HSE06 run on magnesium gallium tin arsenide (MgGa2SnAs4) (I-42m) finished: calculated lowest direct bandgap = 1.17 eV
r2SCAN run on intermetallic Li3Hg (Pm-3m), (100) surface finished: surface energy = 0.57 J m⁻²
linear response in r2SCAN run on strontium calcium aluminum silicide (SrCa3Al4Si4) (P-6m2) finished: λ_ep = 0.93
r2SCAN+rVV10 run on Ti2SeS3 (C2/m) finished: crystallographic density D_x = 3.74 g/cm^3, ΔE vs. competing phases = 5 meV/atom, E_coh per atom = 5.09 eV per atom, density of states at the Fermi level = 0.05 per eV per atom